First-principles data

Formula	Space group	System	Functional	Ionization potential [eV]
ZrTi$_2$Sn$_2$Se$_{10}$	C2/m	two-dimensional structure, 2 layers	rev-vdW-DF2	5.7
CdSnAsSb	R3m	(11-20) surface, 8.9 Å film	optB86b-vdW	4.9